First-principles data

Formula & Case & Functional & Remark & Result \\
\hline
α-cristobalite SiO2(101) with 4.9 single silanols per nm² & C atom (in C6H15O6Si; bonded to 2 H, O and C; one of 2 alike) of the adsorbed product of the step O-Si(OEt)3* + O3 → O-Si(OEt)2(OCHMe-OOOH)* (earlier: Si(OEt)4 binds at O-H and loses OEt as EtOH), coverage 0.61 per nm² & PBEsol ΔSCF on r2SCAN+rVV10 geometries & not checked against measurements; the product may have lower forms & C 1s core-electron binding-energy shift referenced to the C with 2 H, O and C neighbours in gas-phase tetraethoxysilane 0.33 eV \\
OH-terminated m-HfO2(001) (7.6 bridging OH nm⁻²) & C atom (bonded to 3 F and C; C-F 1.32 to 1.38 Å, C-C 1.56 Å) of intact adsorbed hexafluoroacetylacetone (enol), adsorbed at a surface density of 0.95 × 10¹⁴ per cm² & PBEsol ΔSCF on r2SCAN+rVV10 geometries & not checked against measurements; at best metastable, as a reacted form is lower & C 1s CLS (reference: C in gas-phase Hhfac, bonded to 3 F and C, heavy-neighbour distances 1.32, 1.34, 1.35, 1.54 Å) -0.98 eV \\